First-principles data

Mg3CdZn2Se6 [Cm], neutral Se vacancy (site 6 of 6), 36-atom cell
functional: DFT-PBEsol
calculated widest gap near the Fermi level: 1.633 eV
calculated gap between filled and empty levels: 1.633 eV

Ru₃Pt₂Ag(010) surface [Cm], thickness t = 8.1 Å
functional: r2SCAN+SOC
calculated band gap: 0.0 eV

Zr₃N₂ [R3̄c], neutral N self-interstitial, 30 atoms per supercell
functional: DFT-r2SCAN
density of states within about 0.4 eV of the Fermi level: 0.387 states/eV per atom

Ca₂PtAu [Fm3̄m], Zr substitutional on Ca, substituted fraction x = 1/16
functional: MS0
remark: doubtful: it includes the strain energy of another functional's geometry
substitution energy: -0.4 eV

Sc₃Pd₂Zn₇ [C2/m], Cd substitutional on Pd, substituted fraction x = 1/6
functional: PET-OMat-S (machine-learned potential)
substitution energy: 1.0 eV

metacinnabar (HgS), vanadium substitutional on Hg, substituted fraction x = 1/27
functional: DFT-PBEsol
remark: doubtful: the moment doesn't fit the electron count, so bands are partly filled on this k-mesh
net spin moment of the cell: 2.25 μB
largest spin moment on one atom: 1.653 μB

Ti3Pt2NiAl3 [P-62m]
functional: DFT-r2SCAN
density of states within about 0.4 eV of the Fermi level: 0.584 states/eV per atom

Ca₃Zn₈In₃ [C2/m], neutral In monovacancy (12-fold site), pure-element reservoirs, 28-atom supercell
functional: DFT-r2SCAN
remark: doubtful
formation energy: 1.4 eV

LaIrCoO₆ [P312], neutral interstitial H, 27 atoms per supercell
functional: r2SCAN+rVV10
remark: doubtful: the average over energy may be far from the value at the Fermi level itself, and can even change the other way
density of states within about 0.4 eV of the Fermi level: 0.301 states/eV per atom

Ga₄Al₂PAs₅ [R3], Te substitutional on As (site 2 of 3), substituted fraction x = 1/20
functional: GAM
remark: doubtful: it includes the strain energy of another functional's geometry
substitution energy: 0.9 eV

MnFe₃Ni(110) surface [I4mm], thickness t = 9.8 Å
functional: DFT-PBEsol
remark: doubtful
net magnetic moment: 1.5 μB per atom

Zr3Pt2AuAl3 [P31m]
functional: DFT-r2SCAN
lattice constant a: 6.844 Å
lattice constant c: 4.002 Å

KAsF₆(010) surface [C2/m], thickness t = 11.5 Å
functional: DFT-HSE06
mean distance to the nearest neighbour: 1.855 Å
distance between the film's outermost nuclei: 10.37 Å
shortest distance between two atoms: 1.720 Å

Rb₂OsO₄ [I4̄2m]
functional: MACE-MPA-0 (machine-learned potential)
remark: doubtful: it relaxed to a cell whose proportions differ from the given one's by over 8%
formation energy: -1.5 eV per atom

Sr₃Al₂SnGe(100) surface [Imm2], thickness t = 4.3 Å
functional: v2-sregTM
work function: 2.9 eV

WMo₂ReSe₈ [Pm], sheet, 3L
functional: r2SCAN+D3(BJ)
cleavage energy: 0.5 J/m²

BaZnTiSe4 [P4/nbm], (100) surface, 12.2 Å film
functional: HISS
ionization potential: 6.7 eV

Sc₂MnC₂ [C2/m]
functional: MACE-MPA-0 (machine-learned potential)
remark: without LO-TO splitting
highest zone-center phonon frequency: 698 cm⁻¹

In4GaN5 [Imm2], (100) surface, 5.2 Å film
functional: r2SCAN+SOC
ionization potential: 5.2 eV

ZrIrIn₅ [P4/mmm]
functional: DFT-PBEsol
density of states within about 0.4 eV of the Fermi level: 0.444 states/eV per atom

IrRhCo2 [I-4m2], (100) surface, 3.6 Å film
functional: DFT-r2SCAN
net magnetic moment: 1.5 μB per atom

Mg₃Cd₃Se₄Te₂ [P3m1], P substitutional on Se (site 1 of 4), substituted fraction x = 1/16
functional: r2SCAN+D3(BJ)
remark: doubtful: the moment doesn't fit the electron count, so bands are partly filled on this k-mesh
net spin moment of the cell: 0.555 μB
largest spin moment on one atom: 0.066 μB

IrRhZn₄Si₂, (11-20) film, t ≈ 8 Å, outermost Ir atoms replaced with Co
functional: DFT-HSE06
calculated band gap: 0.0 eV

Mg3Y3PtCuAl [P3]
functional: DFT-r2SCAN
lattice constant a: 7.755 Å
lattice constant c: 3.845 Å